formula & symmetry & case & functional & remark & result & measured \\
\hline
HfV3S3Se5 & P3m1, No. 156 & - & r²SCAN+SOC & - & net magnetization 0.26 μB per atom & - \\
Ba2RuZnO6 (barium ruthenium zinc oxide) & Fm-3m, No. 225 & +2% strain along the [111] axis, no transverse cell relaxation & DFT (r2SCAN) & not the ground state; without LO-TO splitting & highest-frequency Γ mode without LO–TO splitting 698 1/cm & - \\
orthorhombic Cd2SnO4 & - & +0.75% strain applied along the [001] axis & hybrid DFT (HSE06) & - & computed minimum direct energy gap 2.096 eV & - \\
Sc4AsSe3 & Cmmm & +3% biaxial strain in the (001) plane & DFT-PBEsol & - & computed band-gap energy 0.00 eV & - \\
HfRh2Ni intermetallic & P4/mmm, No. 123 & - & RPA@r²SCAN & - & heat of formation -0.67 eV atom⁻¹ & - \\
HgCd4SeTe4 & R3m & -0.75% biaxial strain in the (0001) plane & DFT (r2SCAN) & - & atomic volume 33.7 Å³/atom & - \\
beta-SnTe & - & +2% biaxial strain parallel to (111) & PBEsol+SOC & without LO-TO splitting & highest-frequency Γ mode without LO–TO splitting 31 1/cm & unstrained SnTe (rock salt, Fm-3m): zone-centre TO phonon 3.2 meV, or 25.8 cm⁻¹ (4 K) \\
In5AlAs2Sb4 & P3m1, No. 156 & - & B3PW91 & - & computed band-gap energy 0.43 eV & - \\
MgSnSe2 & P-3m1 & - & vdW-DF-cx & - & computed band-gap energy 0.47 eV & - \\
Ag2CdGeS4 & I-42m, No. 121 & +1% strain applied along the [100] axis & hybrid DFT (HSE06) & - & computed minimum direct energy gap 1.637 eV; strain energy 0.237 meV atom⁻¹; applied uniaxial stress (σ > 0 for tension) 0.328 GPa & unstrained Ag2CdGeS4 (orthorhombic, Pna2_1, Pna21): band gap 2.32 eV \\
Ge7C9 & P3m1, No. 156 & - & PET-OMat-S (machine-learned potential) & - & heat of formation 0.66 eV atom⁻¹ & - \\
SrPbO2 & Pmc21 & - & r²SCAN+rVV10 & - & heat of formation -2.14 eV atom⁻¹ & - \\